Computed values

We ran r2SCAN meta-GGA on monoclinic LiSi₆N₄ in Cc (remark: with a line 94% as strong at 973 cm⁻¹) and found that its dominant Raman peak position (shifts > 50 cm⁻¹) is 476 1/cm.
We ran r2SCAN meta-GGA on orthorhombic barium lanthanum oxide (BaLa₂O₄) in Pnma (remark: with a line 95% as strong at 342 cm⁻¹) and found that its dominant Raman peak position (shifts > 50 cm⁻¹) is 321 1/cm.